crystal & space group & case & method & remark & highest zone-center phonon frequency [cm⁻¹] \\
\hline
Zn2AuY3 & P-3m1 & - & HSE & without LO-TO splitting & 162 \\
Zn3Be3S2Se4 & Cm & - & GGA-PBEsol & without LO-TO splitting & 560 \\
Cd2Na2SSe2 & C2/m & - & PET-OMAD-S (machine-learned potential) & without LO-TO splitting & 321 \\
Sn2AsSe & R-3m & - & r²SCAN & without LO-TO splitting & 148 \\
NbLiTe2 & P6_3/mmc & - & DFT-LDA & without LO-TO splitting & 356 \\
NiCoLaP2 & I-4m2 & -1% (001) biaxial strain & PET-OMat-S (machine-learned potential) & without LO-TO splitting & 339 \\
Zn3CdMgSe5 & R3m & - & GGA-PBEsol & without LO-TO splitting & 314 \\
Ti3S2Se4 & P3m1 & +1% (0001) biaxial strain & r²SCAN+D3(BJ) & without LO-TO splitting & 357 \\
Be3Hg2ZnTe6 & P3m1 & - & r²SCAN & without LO-TO splitting & 484 \\
B2 AlRu & - & +1.5% (110) biaxial strain & HSE & without LO-TO splitting & 321 \\
Nb4N5 & I4/m & uniaxial strain ε = +1.5% along [100] & r²SCAN & without LO-TO splitting & 655 \\
TaNbCu3Ru3 & P4mm & on the lattice of TaNbCu3Al3 & GGA-PBEsol & without LO-TO splitting & 217 \\